Relaxed structures from a DFT study of an ordered monolayer of the carboxylic acid C13H26O2 (R-COOH → RCOO* + H*, R = dodecyl, H* on a surface anion) on bare MgO(100)

They can include metastable forms, forms that only their symmetry keeps from distorting, and reference structures, such as a clean host or a free molecule. Many lattices were held, and may come from another functional. Learned potentials proposed many of the starting structures, and made any amorphous part.

A slab (26 C, 52 H, 15 Mg and 19 O atoms), relaxed in rev-vdW-DF2 with the first 10 atoms held:
112
Lattice="-8.8991 5.9328 0 -2.9664 -2.9664 0 0 0 42" pbc="T T F"
O -4.468 -1.491 1
O -1.502 -1.491 1
Mg -5.951 -0.007 1.04
Mg -2.985 -0.007 1.04
Mg -0.018 -0.007 1.04
O -7.435 1.476 1
O -4.468 1.476 1
Mg -8.917 2.96 1.04
Mg -5.951 2.96 1.04
O -7.435 4.442 1
Mg -4.46 -1.508 3.11
O -0.039 0.023 3.141
Mg -4.486 1.485 3.111
O -5.922 2.939 3.141
O -8.916 2.963 3.103
Mg -7.434 4.447 3.146
O -5.936 -0.035 3.206
O -3.013 0.01 3.207
Mg -7.446 1.496 3.152
Mg -10.383 4.432 3.155
O -7.453 1.535 5.191
Mg -8.913 2.965 5.205
O -10.347 4.423 5.2
O -7.429 4.451 5.232
Mg -2.892 -0.139 5.315
Mg -6.085 0.089 5.314
O -4.56 -1.492 5.363
O -4.472 1.391 5.366
Mg -6.043 3.069 5.463
Mg -8.812 5.833 5.483
H -4.48 -1.424 6.349
H -4.414 1.464 6.353
O -3.058 -0.317 7.331
O -6.255 -0.049 7.337
O -2.921 -2.563 7.489
O -5.536 3.069 7.465
C -2.821 -1.394 7.989
C -7.34 0.208 7.977
H -7.487 2.749 9.172
C -2.399 -1.251 9.436
H -1.291 -1.243 9.429
C -7.217 0.613 9.426
H -2.57 0.896 9.537
H -8.979 1.877 9.593
H -6.145 0.658 9.674
C -7.896 1.938 9.802
H -2.704 -2.161 9.981
H -4.036 0.035 9.994
H -4.695 2.764 10.027
C -2.935 0.017 10.098
H -7.854 4.393 11.198
C -7.642 2.236 11.282
H -6.548 2.243 11.46
C -2.561 0.142 11.574
H -5.753 -0.678 11.657
H -1.458 0.152 11.679
H -9.328 3.54 11.685
C -8.227 3.546 11.807
H -8.035 1.398 11.891
H -2.912 -0.752 12.128
H -4.248 1.392 12.087
C -3.146 1.402 12.213
H -11.078 2.959 13.287
C -7.873 3.771 13.279
H -6.769 3.781 13.387
H -6.043 0.761 13.702
C -2.814 1.58 13.692
H -4.681 -1.361 13.821
H -9.549 5.034 13.806
H -8.223 2.903 13.871
C -8.445 5.052 13.884
H -4.525 2.822 14.159
C -6.39 -0.115 14.285
H -3.169 0.698 14.263
C -8.044 5.254 15.346
H -2.375 -1.495 15.378
H -9.905 2.314 15.423
C -6.052 0.094 15.759
H -6.302 2.245 15.775
H -3.797 -2.408 15.9
H -4.952 0.122 15.88
H -8.367 4.374 15.936
C -2.693 -2.377 15.971
H -7.756 1.347 16.232
H -3.434 2.184 16.344
C -6.654 1.368 16.353
C -2.288 -2.175 17.432
H -2.58 -0.03 17.467
H -10.082 3.801 17.503
C -6.307 1.559 17.829
H -5.205 1.565 17.945
H -6.511 3.714 17.884
H -3.991 -0.96 17.985
H -11.495 2.872 18.021
C -2.887 -0.915 18.059
H -7.984 2.839 18.319
H -6.666 0.682 18.404
C -6.883 2.834 18.445
C -2.487 -0.705 19.52
H -1.383 -0.663 19.589
H -2.792 1.456 19.552
C -6.542 2.996 19.927
H -9.713 2.2 20.002
H -5.442 2.985 20.047
H -2.796 -1.586 20.113
H -4.19 0.518 20.126
C -3.088 0.562 20.127
H -6.917 2.117 20.484
H -8.215 4.284 20.477
C -7.113 4.275 20.537
H -2.76 0.711 21.168
H -6.835 4.382 21.597

A slab (26 C, 52 H, 15 Mg and 19 O atoms), relaxed in rev-vdW-DF2 with the first 10 atoms held:
112
Lattice="-8.8991 5.9328 0 -2.9664 -2.9664 0 0 0 42" pbc="T T F"
O -4.468 -1.491 1
O -1.502 -1.491 1
Mg -5.951 -0.007 1.04
Mg -2.985 -0.007 1.04
Mg -0.018 -0.007 1.04
O -7.435 1.476 1
O -4.468 1.476 1
Mg -8.917 2.96 1.04
Mg -5.951 2.96 1.04
O -7.435 4.442 1
Mg -4.45 -1.498 3.112
O -0.048 0.015 3.141
Mg -4.477 1.494 3.111
O -5.932 2.929 3.141
O -8.921 2.957 3.103
Mg -7.439 4.441 3.146
O -5.923 -0.023 3.207
O -3.002 0.022 3.208
Mg -7.454 1.487 3.152
Mg -10.39 4.424 3.156
O -7.493 1.494 5.192
Mg -8.923 2.954 5.206
O -10.381 4.388 5.199
O -7.443 4.437 5.232
Mg -2.854 -0.1 5.315
Mg -6.046 0.126 5.316
O -4.466 -1.4 5.363
O -4.383 1.48 5.368
Mg -6.061 3.05 5.466
Mg -8.826 5.82 5.48
H -4.529 -1.48 6.35
H -4.457 1.422 6.356
O -2.678 0.061 7.331
O -5.909 0.296 7.337
O -0.433 -0.076 7.489
O -6.064 2.544 7.468
C -1.602 -0.182 7.988
C -6.168 1.38 7.978
H -8.711 1.519 9.175
H -1.78 -1.728 9.406
C -1.747 -0.621 9.43
C -6.573 1.254 9.427
H -3.89 -0.4 9.538
H -7.842 3.013 9.601
H -6.616 0.181 9.672
C -7.9 1.928 9.806
H -0.829 -0.343 9.976
H -2.991 1.036 10.025
H -5.759 1.698 10.03
C -3.002 -0.068 10.105
H -7.386 4.857 11.209
C -8.195 1.669 11.285
H -8.205 0.573 11.459
C -3.135 -0.467 11.574
H -3.189 -1.57 11.658
H -5.27 -0.149 11.674
H -9.491 3.358 11.703
C -9.501 2.257 11.818
H -7.353 2.056 11.894
H -2.225 -0.163 12.13
H -4.308 1.26 12.137
C -4.366 0.156 12.234
C -9.723 1.893 13.289
H -8.91 5.106 13.311
H -6.771 3.755 13.39
C -4.552 -0.208 13.705
H -6.684 0.16 13.736
H -4.627 -1.308 13.804
H -10.977 3.572 13.829
H -8.851 2.236 13.879
C -10.999 2.468 13.903
H -5.706 1.545 14.239
H -3.651 0.09 14.279
C -5.789 0.443 14.326
H -1.477 -0.642 15.406
H -8.249 3.921 15.437
C -8.226 5.027 15.365
C -6.01 0.062 15.789
H -5.18 3.384 15.817
H -3.529 -2.193 15.942
H -3.123 1.927 15.87
C -0.594 -0.332 16
H -10.31 2.382 15.953
H -7.177 1.805 16.332
H -5.118 0.347 16.381
C -7.253 0.702 16.409
C -0.79 -0.756 17.456
H -2.937 -0.475 17.509
H -9.73 4.07 17.513
C -7.464 0.307 17.87
H -4.563 2.17 17.943
H -6.639 3.588 17.933
H -2.011 0.934 18.038
H -8.802 5.479 18.046
C -2.049 -0.171 18.098
H -8.654 2.03 18.422
H -6.57 0.597 18.458
C -8.708 0.927 18.507
H -2.285 -1.697 19.609
C -2.244 -0.592 19.556
H -4.405 -0.293 19.621
C -5.924 3.506 19.976
H -1.356 -0.29 20.143
H -5.968 2.403 20.055
H -8.083 3.811 20.057
C -3.504 0 20.187
H -3.462 1.101 20.196
H -7.996 0.851 20.547
H -10.099 2.251 20.584
C -7.176 4.116 20.605
H -3.637 -0.341 21.226
H -7.298 3.805 21.655

A slab (26 C, 52 H, 15 Mg and 19 O atoms), relaxed in rev-vdW-DF2 with the first 10 atoms held:
112
Lattice="-5.9328 2.9664 0 -2.9664 -5.9328 0 0 0 42" pbc="T T F"
O -4.468 -4.457 1
Mg -5.951 -2.973 1.04
Mg -2.985 -2.973 1.04
O -7.435 -1.491 1
O -4.468 -1.491 1
O -1.502 -1.491 1
Mg -5.951 -0.007 1.04
Mg -2.985 -0.007 1.04
Mg -0.018 -0.007 1.04
O -4.468 1.476 1
O -5.972 -2.987 3.117
O -2.959 -2.958 3.145
Mg -1.501 -1.499 3.083
Mg -4.48 1.476 3.111
Mg -4.463 -4.461 3.154
Mg -7.441 -1.474 3.157
Mg -4.449 -1.49 3.154
O -5.944 0.034 3.185
O -2.98 -0.017 3.176
O -0.036 -0.042 3.186
O -4.548 -4.462 5.184
Mg -5.892 -2.917 5.19
O -7.398 -1.491 5.176
O -4.425 -1.512 5.192
Mg -2.987 -5.77 5.416
Mg -5.948 -0.154 5.43
Mg -2.984 -0.015 5.374
O -4.499 1.562 5.36
Mg -3.065 -3.047 5.452
O -1.467 -1.499 5.603
H -4.462 1.439 6.344
H -1.469 -1.497 6.593
O -8.734 -2.671 7.437
O -3.343 0.119 7.391
O -2.98 -3.378 7.45
O -5.584 -0.099 7.46
C -2.761 -4.5 8.021
C -4.425 -0.213 7.99
H -4.651 -1.837 9.303
H -6.655 -2.804 9.414
H -2.225 -1.223 9.379
C -4.333 -0.78 9.388
C -2.437 -4.454 9.501
H -1.918 -3.498 9.681
H -3.404 -4.39 10.04
C -2.953 -0.705 10.03
H -5.1 -0.28 10.006
H -5.16 2.345 10
C -7.546 -2.65 10.053
H -2.621 0.348 10.078
H -3.343 -2.351 11.382
C -2.939 -1.321 11.428
H -6.794 1.049 11.398
H -5.322 -3.586 11.454
C -7.105 -2.363 11.489
H -6.574 -1.391 11.515
C -6.202 -3.427 12.108
H -8.001 -2.231 12.128
C -1.551 -1.361 12.064
H -3.627 -0.759 12.091
H -1.146 -0.333 12.129
H -3.77 1.537 12.143
H -1.955 -3.029 13.38
C -1.545 -2.003 13.45
H -5.41 0.335 13.445
H -3.927 -4.253 13.5
C -5.726 -3.052 13.512
H -5.199 -2.08 13.469
H -2.237 -1.446 14.113
C -6.096 0.909 14.098
C -4.808 -4.092 14.152
H -6.607 -2.893 14.165
H -2.367 0.868 14.204
H -5.679 1.933 14.158
H -6.518 -0.744 15.426
H -3.793 -2.733 15.497
H -4.037 -0.341 15.514
C -6.108 0.282 15.491
H -2.556 -4.93 15.569
C -4.334 -3.697 15.55
H -6.807 0.849 16.139
C -3.44 -4.744 16.212
H -5.217 -3.515 16.196
C -4.734 0.233 16.156
H -4.319 1.258 16.218
H -1.018 0.226 16.268
H -5.177 -1.413 17.486
C -2.972 -4.346 17.61
H -2.402 -3.399 17.551
H -2.693 -1.013 17.598
C -4.763 -0.388 17.552
H -7.168 -2.669 17.67
H -3.859 -4.129 18.239
C -3.397 -0.438 18.232
H -5.466 0.185 18.188
C -8.054 -2.445 18.298
H -2.982 0.587 18.295
H -5.664 2.545 18.358
H -3.823 -2.091 19.554
H -6.964 -1.135 19.627
C -3.437 -1.058 19.629
C -7.589 -2.043 19.698
H -1.335 -1.628 19.722
H -5.924 -3.447 19.821
H -2.536 -4.727 20.306
C -2.074 -1.067 20.318
H -4.166 -0.505 20.251
C -6.81 -3.15 20.408
H -1.688 -0.042 20.446
H -4.469 1.884 20.542
H -2.122 -1.536 21.314
H -6.46 -2.831 21.402

A slab (15 Mg and 15 O atoms), relaxed in rev-vdW-DF2 with the first 10 atoms held:
30
Lattice="-5.9328 2.9664 0 -2.9664 -5.9328 0 0 0 42" pbc="T T F"
O -4.468 -4.457 1
Mg -5.951 -2.973 1.04
Mg -2.985 -2.973 1.04
O -7.435 -1.491 1
O -4.468 -1.491 1
O -1.502 -1.491 1
Mg -5.951 -0.007 1.04
Mg -2.985 -0.007 1.04
Mg -0.018 -0.007 1.04
O -4.468 1.476 1
Mg -4.467 -4.456 3.144
O -5.95 -2.973 3.146
O -2.984 -2.972 3.146
Mg -7.434 -1.49 3.145
Mg -4.468 -1.492 3.146
Mg -1.501 -1.49 3.145
O -5.95 -0.007 3.146
O -2.985 -0.008 3.145
O -0.017 -0.007 3.144
Mg -4.467 1.477 3.147
Mg -5.951 -2.973 5.25
Mg -2.985 -2.973 5.248
Mg -0.015 -0.008 5.25
O -4.466 -4.457 5.29
O -7.434 -1.488 5.29
O -4.468 -1.491 5.292
O -1.5 -1.489 5.292
Mg -5.951 -0.007 5.252
Mg -2.985 -0.006 5.251
O -4.466 1.478 5.291

A slab (15 Mg and 15 O atoms), relaxed in rev-vdW-DF2 with the first 10 atoms held:
30
Lattice="-8.8991 5.9328 0 -2.9664 -2.9664 0 0 0 42" pbc="T T F"
O -4.468 -1.491 1
O -1.502 -1.491 1
Mg -5.951 -0.007 1.04
Mg -2.985 -0.007 1.04
Mg -0.018 -0.007 1.04
O -7.435 1.476 1
O -4.468 1.476 1
Mg -8.917 2.96 1.04
Mg -5.951 2.96 1.04
O -7.435 4.442 1
Mg -4.468 -1.49 3.144
Mg -1.501 -1.49 3.144
O -5.951 -0.007 3.144
O -2.985 -0.007 3.145
O -0.018 -0.007 3.144
Mg -7.435 1.476 3.144
Mg -4.468 1.476 3.144
O -8.918 2.959 3.145
O -5.952 2.959 3.144
Mg -7.435 4.443 3.144
Mg -5.952 -0.007 5.249
Mg -2.985 -0.007 5.249
Mg -0.019 -0.007 5.25
Mg -8.918 2.959 5.249
Mg -5.952 2.959 5.25
O -4.468 -1.49 5.289
O -1.502 -1.49 5.289
O -7.435 1.475 5.288
O -4.468 1.477 5.289
O -7.435 4.443 5.29

A slab (13 C, 26 H, 9 Mg and 11 O atoms), relaxed in rev-vdW-DF2 with the first 6 atoms held:
59
Lattice="-5.9328 2.9664 0 -2.9664 -2.9664 0 0 0 42" pbc="T T F"
O -4.468 -1.491 1
O -1.502 -1.491 1
Mg -5.951 -0.007 1.04
Mg -2.985 -0.007 1.04
Mg -0.018 -0.007 1.04
O -4.468 1.476 1
O -2.994 0.013 3.149
Mg -4.457 1.463 3.089
O -5.928 2.936 3.145
Mg -4.473 -1.475 3.162
Mg -1.505 -1.486 3.155
O -5.958 -0.005 3.176
Mg -3.053 -2.905 5.227
O -4.453 -1.464 5.2
O -7.421 1.457 5.241
Mg -2.898 -0.075 5.42
Mg -5.965 -0.015 5.367
O -4.554 1.507 5.399
H -4.368 1.405 6.371
O -5.955 -0.266 7.411
O -2.946 0.448 7.42
C -5.68 -1.385 7.969
H -3.015 -1.73 8.829
H -0.975 -0.25 9.153
C -5.086 -1.381 9.357
C -3.781 -2.176 9.49
H -4.932 -0.335 9.667
H -2.876 1.146 10.035
H -7.114 0.587 10.532
H -4.991 2.026 10.83
C -3.293 -2.158 10.94
C -7.887 0.113 11.167
H -3.213 -1.107 11.283
H -1.096 0.342 11.588
H -5.323 -0.023 12.293
C -7.453 0.153 12.634
H -3.173 1.4 12.579
C -6.105 -0.508 12.909
H -7.414 1.209 12.971
H -8.231 -0.331 13.257
H -3.561 -0.621 14.052
H -4.373 -2.166 14.329
C -5.695 -0.453 14.381
C -4.344 -1.11 14.664
H -5.664 0.604 14.712
H -6.477 -0.94 14.997
H -1.808 -1.222 15.824
C -3.943 -1.058 16.138
H -8.551 0.197 16.089
C -2.595 -1.714 16.429
H -3.915 -0.002 16.472
H -4.728 -1.546 16.749
H -5.981 1.127 17.599
C -2.201 -1.667 17.906
H -6.794 -0.424 17.898
H -2.178 -0.612 18.239
C -6.782 0.642 18.182
H -2.987 -2.16 18.507
H -6.505 0.702 19.246

A slab (13 C, 26 H, 9 Mg and 11 O atoms), relaxed in rev-vdW-DF2 with the first 6 atoms held:
59
Lattice="-5.9328 2.9664 0 -2.9664 -2.9664 0 0 0 42" pbc="T T F"
O -4.468 -1.491 1
O -1.502 -1.491 1
Mg -5.951 -0.007 1.04
Mg -2.985 -0.007 1.04
Mg -0.018 -0.007 1.04
O -4.468 1.476 1
Mg -4.454 -1.498 3.097
O -5.929 -0.028 3.143
O -0.035 0.002 3.149
Mg -4.468 1.478 3.15
Mg -1.515 -1.482 3.156
O -2.986 0.001 3.173
O -1.524 -1.5 5.196
Mg -6.015 0.061 5.224
O -4.449 1.465 5.237
O -4.504 -1.4 5.378
Mg -2.981 0.016 5.37
Mg -5.875 2.876 5.383
H -4.335 -1.625 6.339
O -2.741 -0.02 7.428
O -0.498 0.05 7.364
C -1.599 -0.296 7.925
H -6.207 0.259 8.675
C -1.518 -1.027 9.246
H -5.303 1.7 9.153
H -2.432 -1.629 9.359
C -6.189 1.092 9.408
H -1.551 -0.255 10.04
H -4.669 -1.059 10.292
H -3.883 0.44 10.782
C -6.041 0.526 10.818
C -4.731 -0.23 11.023
H -6.895 -0.139 11.051
H -6.098 1.355 11.551
H -3.172 -2.353 11.967
C -4.572 -0.77 12.443
H -2.408 -0.837 12.448
C -3.257 -1.509 12.68
H -5.42 -1.443 12.678
H -4.651 0.068 13.163
H -4.693 2.299 13.667
C -3.114 -2.032 14.108
H -6.884 0.853 14.114
H -1.001 0.269 14.344
C -7.737 0.191 14.362
H -3.194 -1.184 14.816
H -3.253 1.045 15.396
H -5.432 -0.397 15.81
C -7.595 -0.301 15.801
H -5.485 2.008 16.05
C -6.29 -1.046 16.072
H -7.672 0.562 16.491
H -1.811 -0.189 17.12
C -3.187 1.455 17.522
H -3.975 -1.643 17.586
C -1.889 0.69 17.781
H -4.055 0.82 17.78
H -6.211 -0.633 18.191
H -1.824 0.334 18.822

A slab (13 C, 26 H, 9 Mg and 11 O atoms), relaxed in rev-vdW-DF2 with the first 6 atoms held:
59
Lattice="-5.9328 2.9664 0 -2.9664 -2.9664 0 0 0 42" pbc="T T F"
O -4.468 -1.491 1
O -1.502 -1.491 1
Mg -5.951 -0.007 1.04
Mg -2.985 -0.007 1.04
Mg -0.018 -0.007 1.04
O -4.468 1.476 1
Mg -1.514 -1.482 3.096
O -5.973 0.014 3.145
O -2.965 -0.016 3.149
Mg -4.453 -1.497 3.157
O -0.015 -0.015 3.174
Mg -4.466 1.474 3.151
O -4.44 -1.478 5.195
Mg -5.883 -0.074 5.228
O -4.483 1.489 5.238
Mg -3.055 0.078 5.385
O -7.395 1.39 5.386
Mg -5.95 2.939 5.37
H -1.625 -1.357 6.35
O -2.496 -0.028 7.367
O -0.25 0.024 7.425
C -1.391 0.327 7.914
H -5.595 -0.143 8.599
H -3.596 1.424 9.086
C -4.425 -1.863 9.209
H -3.491 -1.292 9.315
C -5.655 -0.966 9.34
H -1.465 0.355 10.026
H -7.129 1.231 10.217
C -5.79 -0.378 10.744
H -7.945 -0.25 10.712
H -4.921 0.271 10.967
C -7.083 0.403 10.95
H -5.745 -1.2 11.486
H -2.682 -0.418 11.912
H -3.458 -1.93 12.381
C -7.228 0.949 12.37
C -2.602 -1.268 12.617
H -6.372 1.613 12.601
H -7.153 0.109 13.09
H -4.1 0.873 13.62
C -2.739 -0.754 14.049
H -4.901 -0.641 14.045
H -1.877 -0.102 14.291
C -4.04 0.005 14.306
H -2.672 -1.609 14.751
H -5.529 2.132 15.365
C -4.182 0.482 15.749
H -6.343 0.61 15.734
H -3.319 1.124 16.012
C -5.479 1.241 16.021
H -4.124 -0.39 16.429
H -1.042 0.383 17.111
H -1.873 -1.135 17.501
C -5.629 1.675 17.479
C -0.99 -0.521 17.74
H -4.759 2.295 17.765
H -5.589 0.779 18.128
H -1.075 -0.203 18.791

A slab (9 Mg and 9 O atoms), relaxed in rev-vdW-DF2 with the first 6 atoms held:
18
Lattice="-5.9328 2.9664 0 -2.9664 -2.9664 0 0 0 42" pbc="T T F"
O -4.468 -1.491 1
O -1.502 -1.491 1
Mg -5.951 -0.007 1.04
Mg -2.985 -0.007 1.04
Mg -0.018 -0.007 1.04
O -4.468 1.476 1
Mg -4.468 -1.49 3.144
Mg -1.501 -1.491 3.144
O -5.951 -0.008 3.144
O -2.985 -0.008 3.144
O -0.018 -0.008 3.144
Mg -4.467 1.476 3.145
Mg -5.95 -0.008 5.249
Mg -2.983 -0.008 5.249
Mg -0.017 -0.008 5.249
O -4.467 -1.491 5.287
O -1.501 -1.491 5.288
O -4.467 1.475 5.288

A slab (26 C, 52 H, 21 Mg and 25 O atoms), relaxed in rev-vdW-DF2 with the first 14 atoms held:
124
Lattice="-8.8991 2.9664 0 -2.9664 -5.9328 0 0 0 42" pbc="T T F"
O -4.468 -4.457 1
Mg -8.917 -2.973 1.04
Mg -5.951 -2.973 1.04
Mg -2.985 -2.973 1.04
O -10.401 -1.491 1
O -7.435 -1.491 1
O -4.468 -1.491 1
O -1.502 -1.491 1
Mg -8.917 -0.007 1.04
Mg -5.951 -0.007 1.04
Mg -2.985 -0.007 1.04
Mg -0.018 -0.007 1.04
O -7.435 1.476 1
O -4.468 1.476 1
Mg -4.47 -4.464 3.147
Mg -7.434 -4.443 3.143
O -2.966 -2.966 3.144
O -8.902 -2.949 3.147
Mg -7.416 -1.486 3.102
Mg -1.49 -1.483 3.093
O -2.975 -0.017 3.134
O -5.961 -2.965 3.154
Mg -10.403 -1.495 3.152
Mg -4.488 -1.495 3.153
O -8.923 -0.012 3.185
O -5.966 -0.015 3.16
O -0.03 -0.022 3.155
Mg -7.446 1.466 3.165
O -4.463 -4.512 5.249
O -7.429 -4.417 5.235
Mg -8.973 -3.032 5.226
Mg -3.055 -3.033 5.222
O -10.393 -1.474 5.246
O -4.436 -1.496 5.204
Mg -3.059 0.044 5.205
O -7.439 1.467 5.218
Mg -5.883 -3.043 5.434
Mg -11.797 -2.902 5.406
O -7.499 -1.525 5.409
O -1.618 -1.506 5.373
Mg -8.941 -0.013 5.372
Mg -5.883 0.067 5.382
H -1.34 -1.313 6.323
H -7.302 -1.453 6.383
O -5.89 -0.352 7.389
O -8.94 0.18 7.426
O -9.129 2.416 7.41
O -5.862 -2.598 7.46
C -5.422 -1.455 7.829
C -8.698 1.318 7.939
H -2.898 0.01 7.973
H -9.124 -3.527 8.428
H -3.65 -2.289 8.675
C -4.301 -1.413 8.846
C -3.498 -0.115 8.899
H -4.18 0.75 8.929
H -10.339 -2.431 9.12
C -7.904 1.395 9.22
H -4.004 -4.712 9.31
C -9.84 -3.406 9.265
H -7.422 0.419 9.374
H -4.768 -1.601 9.832
H -7.416 -2.207 9.916
H -8.631 1.535 10.044
H -1.909 -0.994 10.076
C -2.555 -0.095 10.101
C -4.653 -4.777 10.203
H -5.305 -3.883 10.176
C -9.073 -3.425 10.588
H -2.236 -3.461 10.744
H -8.694 -1.303 10.742
H -5.542 1.558 10.669
C -8.117 -2.248 10.773
H -3.161 -0.193 11.025
H -9.798 -3.436 11.427
H -3.182 -5.676 11.515
C -3.806 -4.762 11.476
H -5.78 -0.938 11.496
C -2.905 -3.537 11.624
H -3.525 -2.62 11.615
H -6.703 -3.24 12.077
C -7.333 -2.329 12.084
H -9.393 0.721 12.217
H -4.476 -4.824 12.357
C -6.456 -1.107 12.356
H -7.091 -0.202 12.414
C -2.068 -3.562 12.903
H -8.041 -2.461 12.926
H -10.341 -1.509 12.914
H -4.038 0.103 13
C -1.175 -2.336 13.087
H -1.797 -1.42 13.08
H -5.006 -2.149 13.577
C -5.62 -1.228 13.63
H -7.647 1.87 13.686
H -2.745 -3.652 13.775
C -4.709 -0.025 13.872
H -5.319 0.897 13.917
H -8.642 -0.342 14.385
C -9.247 0.585 14.373
H -5.254 -4.74 14.497
H -6.293 -1.366 14.501
C -8.328 1.791 14.557
H -8.93 2.72 14.552
H -8.841 -2.914 15.147
H -3.253 -1.066 15.085
C -3.864 -0.144 15.14
H -9.929 0.509 15.243
C -5.914 -4.876 15.377
H -6.523 -3.954 15.443
H -6.904 0.795 15.841
C -7.495 1.73 15.838
H -3.463 -3.65 16.005
C -9.532 -3.001 16.003
H -4.53 -0.274 16.015
H -10.104 -2.061 16.057
C -5.052 -5.005 16.634
H -1.474 0.01 16.561
H -8.173 1.662 16.71
C -4.145 -3.796 16.859
H -8.922 -3.076 16.918
H -4.736 -2.871 16.967
H -2.744 0.787 17.512
H -3.527 -3.91 17.764

A slab (26 C, 52 H, 21 Mg and 25 O atoms), relaxed in rev-vdW-DF2 with the first 14 atoms held:
124
Lattice="-8.8991 2.9664 0 -2.9664 -5.9328 0 0 0 42" pbc="T T F"
O -4.468 -4.457 1
Mg -8.917 -2.973 1.04
Mg -5.951 -2.973 1.04
Mg -2.985 -2.973 1.04
O -10.401 -1.491 1
O -7.435 -1.491 1
O -4.468 -1.491 1
O -1.502 -1.491 1
Mg -8.917 -0.007 1.04
Mg -5.951 -0.007 1.04
Mg -2.985 -0.007 1.04
Mg -0.018 -0.007 1.04
O -7.435 1.476 1
O -4.468 1.476 1
Mg -4.462 -4.441 3.096
O -8.897 -2.956 3.146
Mg -7.428 -1.48 3.1
Mg -1.504 -1.501 3.144
O -2.969 0.01 3.143
O -0.032 0.005 3.129
Mg -7.434 1.448 3.136
O -5.955 -2.975 3.184
O -2.997 -2.982 3.166
Mg -10.399 -1.476 3.16
Mg -4.482 -1.5 3.17
O -8.912 -0.024 3.162
O -5.962 -0.026 3.155
Mg -4.468 1.475 3.155
O -7.413 -4.445 5.238
Mg -8.98 -3.033 5.226
O -4.477 -1.496 5.234
Mg -3.047 -0.061 5.223
O -7.438 1.473 5.184
Mg -8.862 2.898 5.192
O -10.416 -1.512 5.255
O -1.505 -1.441 5.251
O -4.481 -4.566 5.362
Mg -5.955 -2.996 5.404
Mg -2.9 -2.897 5.395
O -7.474 -1.561 5.421
Mg -8.995 0.046 5.41
Mg -5.877 0.061 5.402
H -4.256 -4.299 6.316
H -7.444 -1.345 6.394
O -3.482 -3.282 7.39
O -8.591 0.036 7.432
O -6.346 0.115 7.411
O -5.701 -2.958 7.473
C -7.48 0.546 7.809
C -4.532 -2.754 7.93
H -8.765 -3.089 8.068
H -2.655 -0.733 8.418
H -8.281 2.434 8.376
C -7.526 1.721 8.763
C -9.156 -3.524 9.01
C -4.355 -1.867 9.141
H -5.11 -1.069 9.058
C -2.958 -1.276 9.337
H -5.438 1.656 9.308
H -2.213 -2.083 9.46
H -7.425 -1.408 9.559
H -9.918 -1.62 9.699
H -7.957 1.354 9.713
H -4.125 -5.137 9.933
H -4.643 -2.467 10.027
C -9.258 -2.429 10.067
H -3.644 0.508 10.345
C -7.903 -1.845 10.453
C -2.926 -0.316 10.528
H -7.229 -2.664 10.777
C -1.552 0.283 10.833
H -9.748 -2.844 10.971
H -6.211 0.296 11.037
H -0.834 -0.532 11.056
H -8.711 -0.008 11.263
H -3.298 -0.842 11.43
H -2.787 -3.542 11.459
C -8.001 -0.804 11.566
H -5.289 -3.866 11.785
C -6.657 -0.177 11.933
C -4.558 -4.67 12.008
H -5.948 -0.975 12.23
C -3.208 -4.041 12.355
H -7.956 -3.948 12.526
H -8.448 -1.269 12.466
H -2.486 -4.838 12.62
H -7.47 1.651 12.759
H -4.957 -5.189 12.902
H -1.525 -1.902 12.997
C -6.757 0.854 13.055
H -4.021 -2.238 13.235
C -5.415 1.487 13.419
C -3.301 -3.036 13.505
H -4.694 0.69 13.688
C -1.963 -2.4 13.884
H -6.711 -2.311 14.037
H -7.198 0.379 13.952
H -10.143 -0.229 14.165
H -9.204 -2.647 14.294
H -3.733 -3.537 14.393
H -0.286 -0.279 14.532
C -8.479 -3.441 14.565
H -2.79 -0.595 14.745
C -7.14 -2.804 14.931
C -2.075 -1.393 15.03
H -6.421 -3.599 15.21
C -0.74 -0.76 15.42
H -8.904 -3.943 15.457
H -5.446 -0.659 15.542
H -8.932 1.409 15.725
H -7.959 -0.996 15.786
H -2.518 -1.89 15.915
C -7.238 -1.787 16.069
H -10.912 -1.578 16.062
H -4.527 -4.869 16.24
C -5.89 -1.159 16.419
C -0.856 0.267 16.547
H -5.172 -1.927 16.755
C -11.377 -2.079 16.927
H -7.665 -2.28 16.962
H -5.981 -0.41 17.222
H -10.67 -2.851 17.276
H -1.309 -0.214 17.433
H -2.583 -4.299 17.73
